| compound | space group | system | functional | result |
|---|---|---|---|---|
| Hf1 In1 Zr6 | Amm2 | uniaxial [001] strain of +1.6% | r2SCAN | distance from zirconium to the furthest atom in its first coordination sphere 3.379 angstrom; average strain perpendicular to the loading direction -0.522 % |
| As1 Nb2 P1 | Cm | uniaxial [001] strain of -1.5% | PBEsol | average volume per atom 16.3 Å³ per atom |